First-principles data

Task: estimate the r2SCAN meta-GGA result for Ba2InGaO5 (Cmc21).
Answer: number of 5p electrons per barium atom in filled states 5.9, barium 5p band centre (filled states only, valence band top at zero) -10.31 eV, number of 5s electrons per indium atom in filled states 0.7, indium 5s band centre (filled states only, valence band top at zero) -4.39 eV, number of 5p electrons per indium atom in filled states 0.8 and indium 5p band centre (filled states only, valence band top at zero) -2.37 eV

Task: estimate the r2SCAN+U result for BiCoO3 (Pnma).
Answer: number of 2p electrons per oxygen atom in filled states 5.1 and oxygen 2p band centre (filled states only, valence band top at zero) -3.13 eV

Task: estimate the r2SCAN meta-GGA result for CeIrAl4Si2 (P4/mmm).
Answer: number of 3p electrons per aluminum atom in filled states 2.0, Al 3p-band center vs. EF (occupied states) -4.22 eV, number of 3p electrons per silicon atom in filled states 2.9 and Si 3p-band center vs. EF (occupied states) -3.88 eV

Task: estimate the r2SCAN+rVV10 result for TlIn2Br2Cl (I4/mmm).
Answer: number of 6s electrons per thallium atom in filled states 1.9, thallium 6s band centre (filled states only, valence band top at zero) -4.98 eV, number of 6p electrons per thallium atom in filled states 0.8, number of 5s electrons per indium atom in filled states 1.9, indium 5s band centre (filled states only, valence band top at zero) -3.11 eV and number of 5p electrons per indium atom in filled states 0.9

Task: estimate the r2SCAN meta-GGA result for YScCu4 (F-43m).
Answer: number of 4d electrons per yttrium atom in filled states 2.5, Y 4d-band center vs. EF (occupied states) -2.32 eV, number of 3d electrons per scandium atom in filled states 1.8, Sc 3d-band center vs. EF (occupied states) -1.86 eV, number of 3d electrons per copper atom in filled states 9.7 and Cu 3d-band center vs. EF (occupied states) -3.21 eV

Task: estimate the r2SCAN meta-GGA result for Ca2AgTaO6 (P21/m).
Answer: number of 4d electrons per silver atom in filled states 9.1, silver 4d band centre (filled states only, valence band top at zero) -3.86 eV, number of 5d electrons per tantalum atom in filled states 2.4, tantalum 5d band centre (filled states only, valence band top at zero) -3.51 eV, number of 2p electrons per oxygen atom in filled states 5.1 and oxygen 2p band centre (filled states only, valence band top at zero) -2.02 eV

Task: estimate the r2SCAN meta-GGA result for Rb2K2Au2O (Immm).
Answer: number of 2p electrons per oxygen atom in filled states 5.4 and oxygen 2p band centre (filled states only, valence band top at zero) -0.24 eV

Q: What does r2SCAN meta-GGA give for Zr7Sn (Fm-3m)?
A: The number of 4d electrons per zirconium atom in filled states is 3.1, the Zr 4d-band center vs. EF (occupied states) is -1.38 eV, the number of 5s electrons per tin atom in filled states is 1.3, the Sn 5s-band center vs. EF (occupied states) is -7.94 eV, the number of 5p electrons per tin atom in filled states is 3.1 and the Sn 5p-band center vs. EF (occupied states) is -2.70 eV.